Simulation summary

DFT-LDA run on Cu3SnTe4 (I-42m) finished: lowest Γ-point phonon frequency excluding acoustic modes (imaginary reported as negative) = 57.93 1/cm
PET-OMat-S (machine-learned potential) run on rhombohedral ordered Mg0.2Zn0.8Se0.6Te0.4 (R3m), (0001) biaxial strain, ε = +1% finished: lowest Γ-point phonon frequency excluding acoustic modes (imaginary reported as negative) = 32.08 1/cm
PET-OMat-S (machine-learned potential) run on tetragonal Mo5W2Zr (I4/mmm), lattice fixed to that of TaW2Mo5 finished: lowest Γ-point phonon frequency excluding acoustic modes (imaginary reported as negative) = 124.3 1/cm
r2SCAN meta-GGA run on monoclinic Ta2MnO6 (C2/m), lattice fixed to that of MnV2O6 finished: lowest Γ-point phonon frequency excluding acoustic modes (imaginary reported as negative) = 99.17 1/cm
rVV10 run on trigonal SnZrHf2Se8 (P3m1) finished: lowest Γ-point phonon frequency excluding acoustic modes (imaginary reported as negative) = 15.15 1/cm
SOGGA run on rhombohedral Sc2B (R-3m), lattice fixed to that of Y2B finished: lowest Γ-point phonon frequency excluding acoustic modes (imaginary reported as negative) = 192.0 1/cm
GGA-PBEsol run on tetragonal CaRbCsH4 (I4mm), +1.5% [100]/[001] shear strain finished: lowest Γ-point phonon frequency excluding acoustic modes (imaginary reported as negative) = 53.89 1/cm, ε∞ (isotropic average) = 3.269, isotropically averaged refractive index n(λ → ∞) = 1.808
rVV10 run on rhombohedral ordered Sc2S0.5Se1.5Te (R3m), lattice fixed to that of In4SSe3Te2 finished: lowest Γ-point phonon frequency excluding acoustic modes (imaginary reported as negative) = 14.62 1/cm
SevenNet-0 (machine-learned potential) run on cubic CuCo2Nb (Fm-3m) finished: lowest Γ-point phonon frequency excluding acoustic modes (imaginary reported as negative) = 119.2 1/cm
rigid-ion Morse (force field) run on monoclinic Al2CaO4 (P21/m), (001) biaxial strain, ε = +0.8% finished: lowest Γ-point phonon frequency excluding acoustic modes (imaginary reported as negative) = 165.3 1/cm
PET-MAD-S 1.6 (machine-learned potential) run on rhombohedral SnPd2Ca (R-3m) finished: lowest Γ-point phonon frequency excluding acoustic modes (imaginary reported as negative) = 64.86 1/cm
GGA-PBEsol run on trigonal MgCa2O3 (P-3m1) finished: lowest Γ-point phonon frequency excluding acoustic modes (imaginary reported as negative) = 162.4 1/cm
GGA-PBEsol run on tetragonal Rh2TiNb3 (P4mm), lattice fixed to that of Hf3TiRh2 finished: lowest Γ-point phonon frequency excluding acoustic modes (imaginary reported as negative) = 42.24 1/cm
DFT-LDA run on Cu3Au-type Ir3Sc finished: lowest Γ-point phonon frequency excluding acoustic modes (imaginary reported as negative) = 134.1 1/cm
GAM run on trigonal Al3In3P2Sb4 (P3m1) finished: lowest Γ-point phonon frequency excluding acoustic modes (imaginary reported as negative) = 29.09 1/cm
GGA-PBEsol run on orthorhombic Mg2BaSeS2 (Immm), -1.5% [001] uniaxial strain finished: lowest Γ-point phonon frequency excluding acoustic modes (imaginary reported as negative) = 48.35 1/cm, ε∞ (isotropic average) = 5.544, isotropically averaged refractive index n(λ → ∞) = 2.354
SevenNet-0 (machine-learned potential) run on tetragonal ordered In0.5Al0.5P (P-4m2), pressure: 2 GPa finished: lowest Γ-point phonon frequency excluding acoustic modes (imaginary reported as negative) = 56.99 1/cm
N12 run on orthorhombic ordered Mg0.25Cd0.25Zn0.5O (Cmmm), +2.25% [010]/[001] shear strain finished: lowest Γ-point phonon frequency excluding acoustic modes (imaginary reported as negative) = -40.38 1/cm
GGA-PBEsol run on Ta2P3 (P-6m2) finished: lowest Γ-point phonon frequency excluding acoustic modes (imaginary reported as negative) = 108.0 1/cm, basal-plane resistivity due to electron-phonon scattering at room temperature = 48.77 uOhm cm, ρph(300 K) along c = 64.91 uOhm cm, electron-phonon coupling strength λ = 0.448, electronic mean free path ℓ at room temperature = 4.223 nm
r2SCAN meta-GGA run on tetragonal B2PAs (I-42d) finished: lowest Γ-point phonon frequency excluding acoustic modes (imaginary reported as negative) = 224.3 1/cm, ε∞ (isotropic average) = 9.124, isotropically averaged refractive index n(λ → ∞) = 3.021
GGA-PBEsol run on orthorhombic ordered AgGe0.5Si0.5S2 (Fmm2) finished: lowest Γ-point phonon frequency excluding acoustic modes (imaginary reported as negative) = 36.84 1/cm
GGA-PBEsol run on monoclinic ordered Cs1.25K0.75S0.5Se0.5 (Cm), +1.2% [100] uniaxial strain finished: lowest Γ-point phonon frequency excluding acoustic modes (imaginary reported as negative) = 34.83 1/cm, ε∞ (isotropic average) = 3.546, isotropically averaged refractive index n(λ → ∞) = 1.883
DFT-LDA run on rock salt TiC (Fm-3m), +1% [111] uniaxial strain finished: lowest Γ-point phonon frequency excluding acoustic modes (imaginary reported as negative) = 544.4 1/cm
GGA-PBEsol run on tetragonal ZrO2 finished: lowest Γ-point phonon frequency excluding acoustic modes (imaginary reported as negative) = 115.3 1/cm, ε∞ (isotropic average) = 5.588, isotropically averaged refractive index n(λ → ∞) = 2.364, birefringence (ne − no) = -0.129 [measured: electronic permittivity = 4.9 (tetragonal, orientation average); ZrO2 (baddeleyite, P21/c): size of the birefringence = 0.07 (single crystal, at 589 nm); ZrO2 (tetragonal, P42/nmc): refractive index = 2.05 (film, visible region, approximate)]